Calculated properties

α-quartz SiO₂, defect pair of a F interstitial defect and a N-on-O substitution, charge +1, spin 1/2, about C1 symmetry, nucleus: O with 2 Si at 1.58 to 1.64 Å, 2.68 Å from the atom with the most spin
functional: r²SCAN on HSE06 geometries
quadrupole coupling eQVzz/h of ¹⁷O: -5.22 MHz
net spin on the atom (in its Voronoi cell): 0.025 electrons

o-HfO₂ [Pca2₁, no. 29], Si-on-Hf substitution, charge -1, spin 1/2, about C1 symmetry, nucleus: O with 1 Si at 1.70 Å and 2 Hf at 2.09 to 2.24 Å, 1.7 Å from the atom with the most spin
functional: PBEsol on HSE06 geometries
remark: the electron may be partly the host's own; the sign means little, as η is near 1
quadrupole coupling eQVzz/h of ¹⁷O: -3.27 MHz

wurtzite ZnO [P6₃mc, no. 186], defect pair of a H interstitial defect and a Cu-on-Zn substitution, charge +1, spin 1/2, about Cs symmetry, nucleus: O with 1 Cu at 1.90 Å and 3 Zn at 2.02 Å, 1.9 Å from the atom with the most spin
functional: r²SCAN on HSE06 geometries
quadrupole coupling eQVzz/h of ¹⁷O: -3.36 MHz
net spin on the atom (in its Voronoi cell): 0.140 electrons

monoclinic Ga₂O₃, As-on-O substitution, charge +2, spin 1/2, on the O site with 3 Ga at a mean 1.91 Å, about C1 symmetry, nucleus: O with 4 Ga at 1.89 to 2.14 Å, 3.03 Å from the atom with the most spin
functional: r²SCAN on HSE06 geometries
remark: this charge is never the stable one
quadrupole coupling eQVzz/h of ¹⁷O: -2.58 MHz
net spin on the atom (in its Voronoi cell): 0.037 electrons

InGaZnO4 [P2/m], Fe on Ga's site, Ga and Zn ordered in rows, charge +1, spin 2, about Cs symmetry, nucleus: O with 1 Fe at 1.83 Å and 2 Zn at 2.00 Å, 1.83 Å from the atom with the most spin
functional: PBEsol on HSE06 geometries
remark: the sign means little, as η is near 1
quadrupole coupling eQVzz/h of ¹⁷O: -2.97 MHz

rutile (TiO₂), Fe-on-Ti substitution, charge +1, spin 3/2, about C2v symmetry, nucleus: O with 2 Ti at 1.91 Å and 1 Fe at 2.04 Å, 2.04 Å from the atom with the most spin
functional: r²SCAN on HSE06 geometries
remark: this charge is never the stable one; the ground state is unsure
quadrupole coupling eQVzz/h of ¹⁷O: -4.00 MHz
net spin on the atom (in its Voronoi cell): -0.011 electrons

α-Al2O3 [R-3c], Si on Al's site next to interstitial H, charge +1, spin 1/2, about C1 symmetry, nucleus: O with 4 Al at 1.85 to 2.00 Å and 1 H at 2.03 Å, 2.03 Å from the atom with the most spin
functional: r²SCAN on HSE06 geometries
remark: this charge is never the stable one
quadrupole coupling eQVzz/h of ¹⁷O: 2.16 MHz
net spin on the atom (in its Voronoi cell): 0.055 electrons

tetragonal Hf1 O4 Si1 [I4₁/amd, no. 141], vacancy on the Hf sublattice, charge -3, spin 1/2, about Cs symmetry, nucleus: O with 1 Si at 1.63 Å and 2 Hf at 2.11 to 2.31 Å, 2.84 Å from the atom with the most spin, mean of 2 alike
functional: r²SCAN on HSE06 geometries
remark: this charge is never the stable one
quadrupole coupling eQVzz/h of ¹⁷O: 2.79 MHz
net spin on the atom (in its Voronoi cell): 0.023 electrons

bixbyite In₂O₃, N interstitial defect, charge +1, spin 1, about C1 symmetry, nucleus: O with 1 N at 1.25 Å and 2 In at 2.19 to 2.36 Å, part of the defect, 1.25 Å from the atom with the most spin
functional: r²SCAN on HSE06 geometries
quadrupole coupling eQVzz/h of ¹⁷O: -7.18 MHz
net spin on the atom (in its Voronoi cell): 0.608 electrons

m-ZrO₂, As-on-Zr substitution, charge 0, spin 1/2, about C1 symmetry, nucleus: O with 3 Zr at 2.09 to 2.21 Å, 2.51 Å from the atom with the most spin
functional: r²SCAN on HSE06 geometries
remark: this charge is never the stable one
quadrupole coupling eQVzz/h of ¹⁷O: -1.58 MHz
net spin on the atom (in its Voronoi cell): 0.045 electrons